Calculated properties

formula	case	functional	remark	⁹¹Zr principal hyperfine coupling constant of smallest magnitude [MHz]	⁹¹Zr hyperfine interaction tensor eigenvalue of second-largest magnitude [MHz]	⁹¹Zr principal hyperfine coupling constant of largest magnitude [MHz]
monoclinic ZrO$_2$	Ca-on-Zr substitution complexed with a F-on-O substitution, charge 0, spin 1/2, on the O site with 3 Zr at a mean 2.09 Å, about C1 symmetry, nucleus: Zr with 7 O at 2.05 to 2.30 Å, 4.03 Å from the atom with the most spin	HSE	this charge is never the stable one; the isotropic part is numerically unsure by about 3 MHz; the isotropic part lacks core polarization	-5.43	-5.53	-17.0